transition-state theory on rev-vdW-DF2//r2SCAN+rVV10 gives ethanethiol adsorbed on a-SiO2 slab with 4.1 surface OH per nm² (lateral cell area: 1.45 nm²) (remark: not checked against measurements; one patch of a glass that a learned potential made; the slab has a lower form) an Arrhenius activation energy for molecular desorption (250 °C) of 0.68 eV, a common logarithm of k_des in s⁻¹ for the molecularly adsorbed species leaving intact at 150 °C of 8.0, a common logarithm of k_des in s⁻¹ for the molecularly adsorbed species leaving intact at 250 °C of 9.5, a common logarithm of k_des in s⁻¹ for the molecularly adsorbed species leaving intact at 350 °C of 10.6 and a common logarithm of k_des in s⁻¹ for the molecularly adsorbed species leaving intact at 450 °C of 11.3.